crystal & symmetry & system & functional & remark & work function Φ [eV] & expt. \\
\hline
ZrGeTe & P4/nmm & (100) surface, 5.8 Å thick film & HSE06+D3(BJ) & doubtful: the step to a band edge, which was taken from another method's bands, may not hold here & 4.38 & - \\
MoCoSi & F$\bar{4}$3m & (110) surface, 9.8 Å thick film & r2SCAN meta-GGA & - & 4.73 & - \\
WSe2 & - & sheet & DFT-LDA & doubtful & 5.14 & - \\
VWSi4 & Cmmm & (010) surface, 7.8 Å film & DFT (PBE) & - & 4.37 & - \\
tantalum(IV) sulfide & - & 2D sheet & DFT (PBEsol) & - & 5.97 & - \\
HfZr & - & (11-20) film, about 10 Å thick, with Ga for the outermost Hf & r2SCAN+SOC & - & 3.60 & - \\
GeIn$_2$Te$_4$ & - & neutral Ge monovacancy ($\mathrm{V_{Ge}}$) in a sheet, 28-atom simulation cell & r2SCAN meta-GGA & - & 5.60 & - \\
hcp cadmium metal & P6$_3$/mmc & (10$\bar{1}$0) surface, 15.2 Å thick film & DFT (PBE) & - & 3.98 & Cd (P63/mmc): work function 4.1 eV (average value) \\